First-principles data

| formula | space group | case | method | remark | energy relative to the P-3m1 ordering with 0% unlike pairs [meV/atom] |
|---|---|---|---|---|---|
| HfVAlC | P-3m1 | P-3m1-ordered, unlike-pair fraction 25% | vdW-DF-cx | doubtful: it includes the strain energy of another functional's geometry | 7.626 |
| TiTaAlC | P-6m2 | - | DFT (PBEsol) | doubtful: it includes the strain energy of another functional's geometry | 4.433 |
| HfNbAlC | P-3m1 | P-3m1-ordered, unlike-pair fraction 17% | AM05 | doubtful: it includes the strain energy of another functional's geometry | -6.322 |